Sn2Pb3SeTe4 [I4mm, #107], uniaxial strain ∥ [100]: +2.4%, transverse dimensions constant by PBEsol → energy relative to the unstrained cell 4.302 meV/atom, uniaxial stress, positive in tension 1.810 GPa
InAg5F8 [I-4, #82] by SevenNet-0 (machine-learned potential) → shear modulus (Hill average) 7.27 GPa, Young's modulus (Hill average) 20.97 GPa, elastic constant C11 71.10 GPa, elastic constant C12 50.66 GPa, elastic constant C13 55.63 GPa, elastic constant C33 88.55 GPa
LuSc3In4 [I4/mmm] by r2SCAN+SOC → volume 22.8 Å³ per atom
HfS [I4_1md, #109] by MS1 → computed smallest direct gap 0.202 eV
PdCaH6 [R-3m, #166] by HLE17 → hole mass (harmonic mean over directions) 0.439 m_e
GaCuAg4As [P4/mmm, #123] by HISS+SOC (remark: doubtful: it relaxed to a cell whose proportions differ from the given one's by over 8%) → density of states within about 0.2 eV of the Fermi level 0.225 states/eV per atom
HfMoGe4 [C2/m] by HISS → density of states within about 0.2 eV of the Fermi level 0.236 states/eV per atom
Mn2SrP2 [P-3m1, #164] by r2SCAN (remark: doubtful: it relaxed to a cell whose proportions differ from the given one's by over 8%) → density of states within about 0.2 eV of the Fermi level 0.293 states/eV per atom, spin polarisation near the Fermi level -37.34 %, largest spin moment on one atom 4.380 μB
Mo2TiSi2C5 [P3m1, #156] by MACE-MPA-0 (machine-learned potential) (remark: without LO-TO splitting) → highest zone-center phonon frequency 705 cm⁻¹
rock salt LaO [Fm-3m, #225] by TM → density of states within about 0.2 eV of the Fermi level 0.494 states/eV per atom, mean Fermi velocity 7.180 10⁵ m/s
BN [F-43m] by LDA → energy relative to the P63/mmc structure -64.67 meV/atom
WIrCu [P4/nmm] by PET-OMat-S (machine-learned potential) → volume 14.3 Å³ per atom
Cd2I3Cl3 [C2], +1% biaxial strain in the (001) plane by PBEsol → longest distance from Cl to its first shell of neighbours 2.559 Å, strain normal to the (001) plane -0.652 %
In2Ga2AlAs5 [I-4m2] by HLE17 → hole mass (harmonic mean over directions) 0.087 m_e
IrNi7Ta4 [C2/m, #12] by MACE-MPA-0 (machine-learned potential) → volume 13.4 Å³ per atom
Al3MgBa [I-4m2, #119] by PET-OMAD-S (machine-learned potential) → bulk modulus 45 GPa
Zn2SnRb2Te4 [C2/m, #12] by PBEsol → lowest optical phonon at the zone centre (negative if imaginary) 40.04 cm⁻¹
Pd2HfMg [Cmmm, #65] by HSE06 → density of states within about 0.4 eV of the Fermi level 0.440 states/eV per atom
PbCdSn2Se4 [C2/m] by HSE06 (remark: without LO-TO splitting) → highest zone-center phonon frequency 153 cm⁻¹
NiIrSi4 [R-3m, #166] by PET-OMat-S (machine-learned potential) → volume 14.5 Å³ per atom
RhTi [Cmmm, #65] by r2SCAN → density 8.510 g/cm³, mean distance to the nearest neighbour 2.640 Å, lattice constant a 5.958 Å, lattice constant b 6.747 Å, lattice constant c 2.928 Å, mean distance from the Rh site to its 13 nearest neighbours 2.801 Å [measured: RhTi (phase not stated): density = 8.31 g/cm³]
Pt2YBa [Amm2, #38] by HSE06 → density of states within about 0.2 eV of the Fermi level 0.391 states/eV per atom, mean Fermi velocity 5.385 10⁵ m/s
KCs3H4 [Pm-3m, #221] by PBEsol → volume 29.0 Å³ per atom
Ga3Al3Ni4V2 [I4/mmm, #139] by PET-OMat-S (machine-learned potential) → formation energy -0.40 eV per atom
HfTaMg2 [P4/mmm] by OFR2 → density of states within about 0.2 eV of the Fermi level 0.960 states/eV per atom, mean Fermi velocity 3.433 10⁵ m/s
AlSc4N5 [Immm, #71] by PBEsol → lattice constant a 3.103 Å, lattice constant b 4.439 Å, lattice constant c 15.50 Å, density 4.306 g/cm³, mean distance to the nearest neighbour 2.169 Å
Ga2RhMg3 [Immm, #71], uniaxial strain ∥ [100]: -1% by HSE06 (remark: doubtful: it relaxed to a cell whose proportions differ from the given one's by over 8%) → computed band gap 0.00 eV
CdHg4S5 [I-4m2, #119] by MN15-L → mean electron effective mass 0.04 electron masses
SnSi2Ge3N8 [Pm, #6] by PBEsol → shear modulus (Hill average) 70.33 GPa, Young's modulus (Hill average) 187.0 GPa, highest zone-centre vibration of the computed cell 982.7 cm⁻¹, energy of mixing from SnSi5N8 and SnGe5N8 in the Pm structure -2.508 meV/atom, Poisson's ratio (Hill average) 0.330, Vickers hardness (empirical estimate) 10.62 GPa
Au4NiMg2 [I4/mmm, #139] by PBEsol → bulk modulus 119 GPa
Pd4Te [P-42_1c, #114] by PBEsol → bulk modulus 157 GPa
A15 Cr3Si, ε_biax = -2.4% in the (110) plane by PBEsol (remark: without LO-TO splitting) → highest zone-center phonon frequency 467 cm⁻¹